Simulation summary

r2SCAN+rVV10 gives the reaction C3H4F3S* → C3H3F3 + S* + H* at a full inhibitor layer of CF3C2H4SH (bound by CF3C2H4SH + OH* → C3H4SF3* + H2O; 3.3 per nm²) on amorphous HfO2 with 6.7 OH/nm² (1.19 nm² cell) (remark: one patch of a glass that a learned potential made) a d(H–O) of the new bond in the product of 0.97 Å.

r2SCAN+rVV10 predicts that the reaction C3H7O* → C3H6 + OH* at a full inhibitor layer of isopropanol (bound by iPrOH → C3H7O* + ½ H2; 4.0 per nm²) on bare W(110) (1.48 nm² cell) has a d(H–O) of the new bond in the product of 0.96 Å.

r2SCAN+rVV10 predicts that the reaction N-H* + MoOCl4 → N-MoCl4(OH)* on α-cristobalite SiO2(101) surface with 4.9 NH2 groups per nm² (1.63 nm² cell) (remark: includes a surface proton's move; other bonds change too; the slab has a lower form; the surface is metastable, as it has a lower form) has a d(H–O) of the new bond in the product of 0.97 Å and a d(Mo–N) of the new bond in the product of 1.90 Å.

r2SCAN+rVV10 gives the reaction Mo(PhEt)(PhEt·H)* + H2 → MoH(PhEt)(PhEt·H)* + H* (with that H on an atom that held the fragment) on amorphous Ta2O5 carrying chemisorbed O-Mo(PhEt)(PhEt·H)* (from Mo(PhEt)2 + O-H*, H added to one PhEt), 4.7 OH per nm² (1.27 nm² cell) (remark: one patch of a glass that a learned potential made; the precursor's own reaction is doubtful; the reference surface isn't in its lowest form; the slab has a lower form; the surface rearranged as it relaxed) a d(H–O) of the new bond in the product of 0.97 Å and a d(Mo–H) of the new bond in the product of 1.67 Å.

r2SCAN+rVV10 gives the reaction Si-H* + RuO4 → Si-(RuO4·H)* on Si0.5Ge0.5(100)-(2×1), with one H on each dimer atom (1.22 nm² cell) (remark: one random arrangement of the alloy) a d(H–O) of the new bond in the product of 0.97 Å and a d(O–Si) of the new bond in the product of 1.65 Å.